Calculated properties

r2SCAN run on orthorhombic Rh₂Pd₂Pt in Cmcm finished: ⟨V_Bader⟩(Rh) = 13.6 Å3, ⟨V_Bader⟩(Pd) = 14.7 Å3, ⟨V_Bader⟩(Pt) = 16.1 Å3